{"compound": "tetragonal P42/nmc HfO2", "system": "clamped to the polar phase's (011) plane at +2% biaxial strain, in its own lowest orientation", "method": "DFT (LDA)", "remark": "not checked against measurements; the tetragonal cell is distorted, and is tetragonal only on average", "calculated bandgap energy [eV]": 4.16}
{"compound": "In-Ga-Zn oxide (amorphous, 1:1:2 metal atomic ratio)", "system": "O atom (bonded to 2 In and 2 Zn; 2.96 Å from the defect) at an O vacancy holding one H (charge +1; as H on metal; the missing O was bonded to 2 In and 2 Zn; nearest metals Zn at 1.8 Å, In at 2.1 Å, In at 2.3 Å, Zn at 2.5 Å and In at 3.1 Å)", "method": "DFT (r2SCAN)", "remark": "such values missed their lab check; a learned potential made the glass", "electric quadrupole coupling constant C_Q of the O-17 nucleus [MHz]": -3.94, "asymmetry parameter η of the electric field gradient tensor": 0.17}
{"compound": "O vacancy near the interface of a-Al2O3 on In2O3(001) in the bixbyite (Ia-3) structure", "system": "0.1 Å into the bixbyite In2O3 from interface 2, total charge +1, reaction: H in the O vacancy → the vacancy + H on a nearby anion", "method": "hybrid DFT (HSE06)", "remark": "one path at one site in one model; may include a change elsewhere in the stack; not checked against measurements", "ΔE‡ (forward) [eV]": 1.47, "Ea,rev [eV]": 1.98, "reaction energy ΔEr (EFS − EIS) [eV]": -0.51}
{"compound": "[Cd(HO2)(H2O)5]⁺(aq)", "system": "octahedral, singlet, ligand bound by 1 O, protonated at O; ligand, in any protonation state: peroxide", "method": "ωB97M-V/SMD//B3LYP-D4 with no outer waters", "remark": "a structure keeps a stray imaginary mode", "intrinsic atomic orbital partial charge on cadmium [e]": 1.58, "IAO charge on the HO2 ligand [e]": -0.80, "mean IAO fragment charge per aquo ligand [e]": 0.04, "q_IAO(most positive H) [e]": 0.432}
{"compound": "Au2 cluster on Ir(111)", "system": "unreacted with the surface", "method": "RPBE", "remark": "the same calculation in r2SCAN+rVV10 missed its lab check", "energy of the heaped or upright form less the flat-lying form [eV]": 0.90}
{"compound": "Mo (bcc) sigma-5 (310)[001] symmetric tilt boundary containing Zr", "system": "substituting for Mo 1.2 Å from the boundary plane, one solute atom per 0.78 nm²", "method": "DFT (r2SCAN)", "remark": "this method missed its lab check", "segregation energy relative to a substitutional site in bulk Mo (negative = favorable segregation) [eV]": -0.11}
{"compound": "the first transition state in the aqueous cleavage of the Ta-O bond of TaO(OH)2-OTaO(OH)2 (a cluster model of Ta2O5) by HBr", "system": "3 further explicit waters, etchant at 1 mol/L, its parts already together, a path on which the metal first binds the new group; at this point: Ta-Br forms", "method": "B3LYP-D4/C-PCM", "Ta–O_LG distance (LG: leaving group) [Å]": 2.077, "abs(ν_imag) [1/cm]": 45, "Ta···Br distance for the bond being formed [Å]": 3.710, "forming bond–leaving group bond angle [degrees]": 59}
{"compound": "Si(100)-(2×1), with one Cl on each dimer atom", "system": "one impact of a neutral 35 eV Ar atom, incident along the normal, on a line that passes 1.91 Å from Si 1.2 Å below the top and 0.14 Å from Si 2.5 Å below the top, slab at 0 K, depths below the host's highest atom, negative above it", "method": "r2SCAN molecular dynamics", "remark": "one trajectory, not a mean", "E_kin,slab(t = 1 fs) [eV]": 0.00, "E_kin,slab(t = 6 fs) [eV]": 0.00, "E_kin,slab(t = 11 fs) [eV]": 0.00, "E_kin,slab(t = 16.1 fs) [eV]": 0.02, "E_kin,slab(t = 21.2 fs) [eV]": 0.08, "E_kin,slab(t = 26.3 fs) [eV]": 0.19}
{"compound": "bare α-Al2O3 (0001) substrate", "system": "C atom (in C8H24N4Ta; bonded to 3 H and N; one of 8 alike) of reacted Ta(NMe2)5 (split into C8H24N4Ta (on Al and O) and C2H6N (on Al)), coverage 0.73 per nm²", "method": "r2SCAN ΔSCF on r2SCAN+rVV10 geometries", "remark": "its lab check passed, but had no case like this; other products may be lower", "C 1s core-level binding energy (CLBE, from the surface's pre-adsorption vacuum level, aligned to one measured peak) [eV]": 290.91}
{"compound": "single H substituting for one O in amorphous In–Zn oxide of composition In:Zn = 1:2", "system": "mean over sites, Fermi level at the conduction band minimum, against ½O2 and ½H2", "method": "DFT (r2SCAN)", "remark": "a learned potential made the glass; not checked against measurements", "E_form, charge state +1 [eV]": 2.54}
{"compound": "amorphous Ga-Zn mixed oxide with a molar Ga-to-Zn ratio of 1:5", "system": "O atom (neighbours Ga at 1.90 Å (which has 4 O), Zn at 1.96 Å (4 O), Zn at 2.04 Å (4 O), Zn at 2.05 Å (4 O); 2.46 Å from the defect) at interstitial H (charge -1; as H on metal; nearest metals Ga at 1.6 Å, Zn at 2.0 Å, Zn at 2.8 Å, Zn at 2.9 Å and Zn at 3.1 Å)", "method": "DFT (r2SCAN)", "remark": "not checked against measurements; a learned potential made the glass; usually not the lowest form at this charge; includes a lasting rearrangement of the glass; without the cell's charged background, about 0.2 eV higher per unit of positive charge; with the core hole its sign may differ", "O 1s binding energy shift in the initial-state approximation, relative to the O mean in the pristine film [eV]": 0.14, "change in the atom's initial-state O 1s binding energy on introducing the defect [eV]": 0.36}
{"compound": "amorphous In-Ga oxide (In:Ga = 3:1)", "system": "In atom (bonded to 5 O; to 6 O without the defect; 3.42 Å from the defect) at interstitial H (charge -1; as a hydroxyl; nearest metals Ga at 2.5 Å, In at 2.6 Å, In at 2.9 Å, Ga at 3.0 Å and In at 3.1 Å)", "method": "DFT (r2SCAN)", "remark": "such values missed their lab check, which had only other elements; a learned potential made the glass; metals trap two of the electrons, and in HSE06 such forms are almost never as stable as charge +1", "quadrupole coupling constant C_Q of ¹¹⁵In [MHz]": -232, "asymmetry parameter η of the electric field gradient tensor": 0.36}